{"compound": "monoclinic vanadium(V) oxide", "space_group": "Cc", "method": "r2SCAN+rVV10", "shear modulus G [GPa]": 31, "E [GPa]": 74}
{"compound": "hexagonal Nb3 O6 Sc1", "space_group": "P6₃22", "system": "gap: own, wavelength: 1550, thickness: 500", "method": "r2SCAN with independent particles and r2SCANh's gap, where absorption reaches 1 per μm", "threshold energy hν for an absorption coefficient of 1 per micron [eV]": 1.91}
{"compound": "trigonal Lu1 Te2", "space_group": "P3̄m1", "method": "r2SCAN+D4", "calculated band gap [eV]": 0.00}
{"compound": "monoclinic As1 Cs2 Ga2 O9 Ta1", "space_group": "P2₁/m", "system": "temperature: 300", "method": "Boltzmann equation in PET-MAD, on a structure that the potential relaxed and DFT didn't", "MLIP-BTE ⟨κ_lat⟩ at 300 K [W m⁻¹ K⁻¹]": 1.06, "lattice thermal conductivity along the least conductive direction at 300 K (BTE, machine-learned potential) [W m⁻¹ K⁻¹]": 0.90, "max-to-min anisotropy ratio of the phonon thermal conductivity at 300 K from BTE calculations with a machine-learned force field": 1.33}
{"compound": "rhombohedral Pt2 Se1 Te1", "space_group": "R3m", "method": "r2SCAN, intrinsic part, bands filled at 300 K", "spin Hall conductivity (r2SCAN) [ħ/e S/cm]": 57, "SHC for spin along the spin-current direction (r2SCAN) [ħ/e S/cm]": 160}
{"compound": "trigonal In3 S6 Sc1 (213̄1)", "space_group": "P3̄1c", "method": "r2SCAN meta-GGA", "γ_surf [J m⁻²]": 0.33}
{"compound": "trigonal As5 Bi3 Ca1 Ge3 O24", "space_group": "P3", "system": "temperature: 300", "method": "Boltzmann equation in the hybrid HSE06", "HSE06-BTE ⟨κ_l⟩ at 300 K [W m⁻¹ K⁻¹]": 5.93, "smallest eigenvalue of the HSE06 κ_l tensor at 300 K [W m⁻¹ K⁻¹]": 2.89, "κ_L,max/κ_L,min (HSE06, 300 K)": 2.6, "average frequency-normalised phonon broadening at 300 K at the HSE06 level [%]": 1.2, "off-diagonal fraction κ_OD/κ_L at 300 K from phonon Boltzmann transport at the HSE06 level [%]": 8.50}
{"compound": "AlB2-type hafnium diboride", "method": "r2SCAN meta-GGA", "ρ_calc [g/cm³]": 11.21, "signed distance to the hull of all other phases (positive above) [meV atom⁻¹]": -271, "cohesive energy E_c [eV/atom]": 7.32, "density of states at the Fermi level [per eV per atom]": 0.09, "experimental value": "density = 11.2 g/cm³ (hexagonal, theoretical density), cohesive energy = 7.24 eV per atom (hexagonal, atomization energy from thermochemical data at 298 K)"}
{"compound": "Hf2Ta2C2SbP", "space_group": "P-6m2", "method": "DFT (PBEsol)", "formation energy [eV/atom]": -0.84}
{"compound": "La2AgAuO6", "space_group": "C2/m", "method": "r2SCAN meta-GGA", "shear modulus G [GPa]": 37, "E [GPa]": 101}
{"compound": "orthorhombic Al2 Ni1 Zr1 (021)", "space_group": "Cmcm", "system": "spin-paired calculation", "method": "r2SCAN+rVV10", "work function [eV]": 4.00}
{"compound": "tetragonal As4 Cu1 La1 Th2", "space_group": "I4̄2d", "method": "r2SCAN meta-GGA", "formation energy [eV/atom]": -1.35}